Simulation summary

1. Sr₅InAl₅ (P6̄m2): r2SCAN meta-GGA enthalpy of formation -0.3 eV/atom
2. SrGa₂B₂O₇ (Cmcm): r2SCAN+rVV10 mass per unit volume 4.35 g/cc, decomposition energy (negative if stable) 20 meV/atom, E_coh per atom 5.99 eV/atom
3. Nd₃NS₃ (Pnma): r2SCAN+rVV10 interband spacing to the next-higher band at the electron band edge 0.53 eV, minimum energy spacing between the highest and second-highest valence bands near the band edge 0.06 eV, smallest principal effective mass of holes 0.75 m_e, largest principal effective mass of holes 1.97 m_e, abs(E_v↑ − E_v↓) 0.00 eV, VB1–VB2 splitting at the VBM 0.23 eV
4. Ba7MgSn12O32 (Cm), no spin: r2SCANh enthalpy of formation -2.2 eV/atom
5. PdRh₂Nb₄Se₁₂ (C2/m): r2SCAN+rVV10 enthalpy of formation -0.9 eV/atom
6. Ti₇Sn₃O₂₀ (Cmmm), Al-on-Ti substitution: the study of a defect (r2SCAN, against HSE06's band edges, with one trapped carrier's self-interaction removed) impurity formation energy for a Fermi level at the center of the band gap 0.19 eV
7. Tb2Te3 (Fddd): r2SCAN+rVV10 cell volume per atom 35 Å3/atom
8. MnGa2O4 (Fd-3m): HSE06 hybrid DFT static dielectric constant 11
9. La₄B₆O₁₅ (C2/c): DFT-LDA bulk modulus K 167 GPa
10. GaHf₃N₂ (P6₃/mmc): r2SCAN meta-GGA magnetic moment per atom 0.0 μB per atom
11. arsenopyrite-type RuSbTe (P21/c): r2SCAN meta-GGA modulus of elasticity in shear 81 GPa, E 197 GPa
12. TiCoB₃(001) surface (Cmcm), slab: large: r2SCAN meta-GGA adsorption energy of H₂O calculated with the r²SCAN functional -0.99 eV, adsorption energy of NH₃ calculated with the r²SCAN functional -1.27 eV, E_ads(H₂O) − E_ads(NH₃) (r2SCAN) 0.279 eV
13. CdZn₂Te₃ (Cc): r2SCAN+rVV10 cell volume per atom 30 Å3/atom
14. Fe3InSn2 (P6/mmm), (20-21) surface: r2SCAN meta-GGA workfunction 4.2 eV
15. LaMgCu₂(101̄0) surface (P6₃/mmc): r2SCAN meta-GGA workfunction 3.2 eV
16. In₂SnSe₄ (C2/m): r2SCAN+rVV10 magnetic moment per atom 0.0 μB per atom